According to r²SCAN, Na3GaP2 [Ibam] has a volume of 22.6 Å3/atom.